{"formula": "diamond cubic Si", "sg": "#227", "case": "Te on a lattice site, net charge +1, spin state S = 1/2, defect symmetry ~Td", "xc": "DD-PBE0 on HSE06 geometries", "remark": "probably depends on the cell's size; sensitive to the k-mesh", "net spin magnetization summed over all Si sites [electrons]": 0.98, "net spin magnetization summed over all Te sites [electrons]": 0.02}